RPBE on rescaled r2SCAN geometries run on VSi₂ (P6₂22), oxygen diffusing interstitially (remark: not checked against measurements; a lower path may have been missed; by separate channels that join only at a higher energy) finished: migration barrier for diffusion within the (001) plane (without zero-point energy) = 0.29 eV, migration barrier for diffusion within the (001) plane (with zero-point energy from r2SCAN) = 0.26 eV
PBEsol on rescaled r2SCAN geometries run on NbSi₂ (P6₂22), carbon diffusing interstitially (remark: not checked against measurements; by separate channels that join only at a higher energy) finished: migration barrier for diffusion within the (001) plane (without zero-point energy) = 0.95 eV, migration barrier for diffusion within the (001) plane (with zero-point energy from r2SCAN) = 0.94 eV
PBEsol on rescaled r2SCAN geometries run on TaN (P-6m2), iodine diffusing interstitially, at rest I takes a site of N and pushes that atom out (remark: not checked against measurements; the small cell strains the interstitial, raising its energy; the small cell strains the saddle, raising its energy; a lower path may have been missed) finished: migration barrier for diffusion within the (001) plane (without zero-point energy) = 5.39 eV, migration barrier for diffusion within the (001) plane (with zero-point energy from r2SCAN) = 5.37 eV
PBEsol on rescaled r2SCAN geometries run on Ni₂Al₃ (P-3m1), argon diffusing interstitially (remark: not checked against measurements; reaching this path from the most stable site may cost more) finished: migration barrier for diffusion within the (001) plane (without zero-point energy) = 0.97 eV, migration barrier for diffusion within the (001) plane (with zero-point energy from r2SCAN) = 0.96 eV
r²SCAN run on V₂N (P-31m), boron diffusing interstitially (remark: not checked against measurements; the lowest interstitial has a host atom off its site, which may take a high barrier to reach; in the undisturbed crystal it would dissolve less, bind to vacancies more strongly and perhaps move faster) finished: migration barrier for diffusion within the (001) plane (without zero-point energy) = 2.40 eV, migration barrier for diffusion within the (001) plane (with zero-point energy) = 2.37 eV